Computed values

Crystal	Space group	Case	Theory	Remark	Result	lab value
Zr4CoRh	P4/mmm	1 + 1 superlattice	PBEsol+SOC	-	net spin moment 0.10 μB per atom	-
Ti2FeCoNi2GaAl	Pmm2	1 + 1 superlattice	SevenNet-0 (machine-learned potential)	-	incompressibility 183 GPa	-
ordered Sc0.25Ga0.25In0.25Al0.25N	Pm	1 + 1 superlattice	r²SCAN	-	mean atomic volume 12.9 A^3/atom	-
PbZnSeTe	-	atomically thin sheet, two layers, turned 180°, Se over a hollow	HISS	-	calculated E_g 1.67 eV	-
Pb2SeS	P4/mmm	1 + 1 superlattice	GAM	-	mean atomic volume 30.6 A^3/atom	-
Te2Se	-	atomically thin sheet	LDA	doubtful	ionisation energy 5.78 eV	-
Ir2Co3	I4/mmm	-	vdW-DF-cx	doubtful: it includes the strain energy of another functional's geometry	formation energy per atom 0.04 eV atom⁻¹	-
HfZrCu2SnSiP2	P-4m2	2 + 2 superlattice	HSE06	-	formation energy per atom -0.64 eV atom⁻¹	-
LuTaS4	P2/m	-	HSE06+D3	-	mean atomic volume 22.9 A^3/atom	-
Sr2FeRuO6	Fm-3m	-	PBEsol+SOC	-	net spin moment 0.43 μB per atom	-
Ge2BiAsSe2	P21/m	2 + 2 superlattice	rev-vdW-DF2	-	formation energy per atom -0.05 eV atom⁻¹	-
MgIrRuCoC	Pmm2	2 + 2 superlattice	r²SCAN	-	density of states within about 0.4 eV of the Fermi energy 0.649 states/eV per atom	-
ordered AlAs0.5P0.5	P-6m2	3 + 3 superlattice	r²SCAN	-	crystal density 3.902 g/cm3; mean nearest-neighbour (NN) spacing 2.559 Å; lattice parameter along the a axis 3.660 Å; c lattice constant 17.59 Å; average distance between P and its 6 nearest neighbours 2.545 Å; average distance between As and its 6 nearest neighbours 2.599 Å	-
Al3BiTe2	I4/mmm	-	r²SCAN	-	formation energy per atom -0.09 eV atom⁻¹	-
Ti4GaCuZn6	P2/m	1 + 1 superlattice	LDA	-	net spin moment 0.27 μB per atom	-
HgCN2	R-3m	-	r²SCAN	-	formation energy per atom 0.46 eV atom⁻¹	HgCN2 (phase not stated): formation enthalpy = 276 kJ/mol (298 K)